Calculated properties

Formula  Symmetry  System  Theory  Result
CoTe₂  No. 58  -  anisotropic Eliashberg theory in PBEsol  anisotropic Eliashberg T_c 0.3 K
CsBiF6  R-3  gap: G0W0  the Bethe-Salpeter equation (on r2SCAN's bands)  S_1 exciton binding energy (BSE) 3.286 eV; splitting between the lowest singlet and the lowest bright exciton 687 meV; total oscillator strength density of the lowest-lying bright exciton 0.84 per nm³; lowest bright exciton oscillator strength for optimally polarised light 1.3 per nm³; E(S_1) − E(T_1) 353.4 meV